Simulation summary

compound	case	theory	remark	result
bare amorphous InGaZnO4 substrate	surface Ga atom (bonded to 3 O, and to C of the adsorbate; 1.0 Å below the adsorbate-free surface's top heavy atom) beside reacted AlEt3 (split into C4H10Al (on O) and C2H5 (on Ga)), θ = 0.86 nm⁻²	r2SCAN ΔSCF on r2SCAN+rVV10 geometries	its lab check passed, but had no case like this; one small patch, and a learned potential made the glass; its calibration, in a metal, may not carry over; other products may be lower	BE(Ga 2p3/2) relative to E_vac of the surface prior to adsorption (single-line experimental calibration) 1123.10 eV
amorphous SiO2 with 4.1 Si-CH3 per nm²	C atom (in a molecule with no bond to the surface; bonded to 3 H and C; 1.5 Å above the adsorbate-free surface's top heavy atom) of intact adsorbed (3-aminopropyl)triethoxysilane, coverage 0.69 per nm²	r2SCAN+rVV10	one small patch, and a learned potential made the glass	C-H bond distance 1.09 Å; bonded C–C distance 1.51 Å